Computed values

[harmonic transition-state theory on RPBE//rev-vdW-DF2] SiCl2I* dissociation to SiCl2* + I* on the CoSi(100) surface exposing both Co and Si: log10 of the forward rate constant in s⁻¹ (200 °C) = 10.8, log10 of the forward rate constant in s⁻¹ (300 °C) = 11.3, log10 of the forward rate constant in s⁻¹ (400 °C) = 11.7, log10 of the backward rate constant in s⁻¹ (300 °C, per site at unit coverages) = 13.1
[harmonic transition-state theory on r2SCAN+rVV10//rev-vdW-DF2] *SiH2Cl → *SiHCl + *H over Mo(321) (remark: the same calculation in rev-vdW-DF2 missed its lab check on barriers): log10 of the forward rate constant in s⁻¹ (200 °C) = 12.5, log10 of the forward rate constant in s⁻¹ (300 °C) = 12.6, log10 of the forward rate constant in s⁻¹ (400 °C) = 12.8, log10 of the backward rate constant in s⁻¹ (300 °C, per site at unit coverages) = 8.4
[harmonic transition-state theory on RPBE//rev-vdW-DF2] reaction of adsorbed cyclo[C(CHCH3)CHCHCHCH] with adsorbed O to adsorbed cyclo[C(CHCH2)CHCHCHCH] and OH on Ir(211): log10 of the forward rate constant in s⁻¹ (200 °C, per site at unit coverages) = 0.8, log10 of the forward rate constant in s⁻¹ (300 °C, per site at unit coverages) = 3.0, log10 of the forward rate constant in s⁻¹ (400 °C, per site at unit coverages) = 4.5, log10 of the backward rate constant in s⁻¹ (300 °C, per site at unit coverages) = 1.0
[harmonic transition-state theory on r2SCAN+rVV10//rev-vdW-DF2] MoO(OH)Br2_ads + H_ads → MoOBr2_ads + H2O_ads on the Si termination of hexagonal MoSi2(10-11) (remark: the same calculation in rev-vdW-DF2 missed its lab check on barriers; only an estimate, as no saddle converged): log10 of the forward rate constant in s⁻¹ (200 °C, per site at unit coverages) = -2.1, log10 of the forward rate constant in s⁻¹ (300 °C, per site at unit coverages) = 0.6, log10 of the forward rate constant in s⁻¹ (400 °C, per site at unit coverages) = 2.4, log10 of the backward rate constant in s⁻¹ (300 °C, per site at unit coverages) = 4.9